Computed values

* NiTeO$_{3}$ [Pnma]: derived from the RPA on the spins' coupling (on r2SCAN+U's orbitals) absolute total-energy difference between ferromagnetic order and the most favorable alternative spin ordering in the random-phase approximation 23 meV per magnetic atom
* R-phase BiFeO$_{3}$: derived from the RPA on the spins' coupling (on r2SCAN+U's orbitals) absolute total-energy difference between ferromagnetic order and the most favorable alternative spin ordering in the random-phase approximation 190 meV per magnetic atom